{"formula": "NaO4I(001) slab", "sg": "C2/c, monoclinic", "case": "11.7 Å thick", "xc": "revTPSS", "remark": "doubtful: it includes the strain energy of another functional's geometry", "surface energy σ [J/m^2]": 0.1}
{"formula": "AgCuIn2Bi2", "sg": "F222, orthorhombic", "case": "neutral Ag monovacancy, supercell size: 36 atoms", "xc": "GGA-PBEsol", "electronic density of states near the Fermi level (within about 0.4 eV) [states/eV per atom]": 0.399}
{"formula": "HfTiNb2Ge2", "sg": "Fmm2, orthorhombic", "xc": "LDA", "electronic density of states near the Fermi level (within about 0.4 eV) [states/eV per atom]": 0.561}
{"formula": "ScNi4Ga", "sg": "F-43m, cubic", "xc": "HSE", "electronic density of states near the Fermi level (within about 0.4 eV) [states/eV per atom]": 0.504}
{"formula": "MgAuCu2(100) slab", "sg": "I4/mmm, tetragonal", "case": "5.8 Å thick", "xc": "r²SCAN+SOC", "computed band gap [eV]": 0.0}
{"formula": "Na3AlAs2", "sg": "Ibam, orthorhombic", "case": "Se atom occupying an As lattice site, sublattice concentration 1/16", "xc": "r²SCAN+rVV10", "remark": "doubtful: it includes the strain energy of another functional's geometry", "substitutional energy [eV]": -0.1}
{"formula": "ZnBi2F12", "case": "neutral F monovacancy (site 3 of 6) in a sheet, supercell size: 30 atoms", "xc": "LDA", "remark": "doubtful", "electron work function [eV]": 8.9}
{"formula": "AgBO2 (silver metaborate)", "sg": "I-42d, tetragonal", "case": "(110) facet, 8.2 Å thick", "xc": "LDA", "CBM depth below vacuum [eV]": 4.7}
{"formula": "Ni2CuAl4", "sg": "R3m", "case": "neutral Ni vacancy (next to 6 Al and 6 Ni), 28-atom cell, from the pure elements", "xc": "r²SCAN", "energy of formation [eV]": 1.6}
{"formula": "K2N2Cl(010) slab", "sg": "C2/m, monoclinic", "case": "6.3 Å thick", "xc": "r²SCAN", "electron work function [eV]": 1.6}
{"formula": "Sc2C3N6", "sg": "R-3c, rhombohedral", "case": "B atom occupying a C lattice site, sublattice concentration 1/12", "xc": "GGA-PBEsol", "total spin moment per cell [Bohr magnetons]": 1, "maximum spin magnetic moment on a single atom [Bohr magnetons]": 0.168}
{"formula": "SrTiSb2(11-20) slab", "sg": "R-3m, rhombohedral", "case": "4.1 Å thick", "xc": "WC", "VBM depth below vacuum [eV]": 4.0}
{"formula": "Zr4Ti2NbBi", "sg": "Amm2", "xc": "r²SCAN", "computed band gap [eV]": 0.0}
{"formula": "TiAl3-type VPd3(100) slab", "case": "7.6 Å thick", "xc": "r²SCAN", "remark": "not the ground state; doubtful", "electron work function [eV]": 4.8}
{"formula": "Rb2Li2PbO4(010) slab", "sg": "C2/m, monoclinic", "case": "3.4 Å thick", "xc": "HSE", "computed minimum direct band gap [eV]": 3.267}
{"formula": "CoNi4Cu5", "sg": "C2/m, monoclinic", "xc": "r²SCAN", "electronic density of states near the Fermi level (within about 0.2 eV) [states/eV per atom]": 0.744, "spin polarization near EF [%]": -58.15, "maximum spin magnetic moment on a single atom [Bohr magnetons]": 2.072}